Calculations on BaSiN2 in Cmce with G0W0@r2SCAN (with r2SCAN's spin-orbit coupling added) yield a computed G0W0+SOC direct band gap of 4.78 eV and a computed Eg,dir − Eg (G0W0+SOC) of 0.14 eV.

Calculations on Zn2Ge2As3P in No. 5 with G0W0@r2SCAN (with r2SCAN's spin-orbit coupling added) yield a computed G0W0+SOC direct band gap of 1.39 eV and a computed Eg,dir − Eg (G0W0+SOC) of 0.00 eV.

With G0W0@r2SCAN (with r2SCAN's spin-orbit coupling added), we obtain for BiTeCl in No. 186 a computed G0W0+SOC direct band gap of 1.22 eV and a computed Eg,dir − Eg (G0W0+SOC) of 0.04 eV.

With G0W0@r2SCAN (with r2SCAN's spin-orbit coupling added), we obtain for Cd5TeSe4 in No. 156 a computed G0W0+SOC direct band gap of 0.78 eV and a computed Eg,dir − Eg (G0W0+SOC) of 0.00 eV.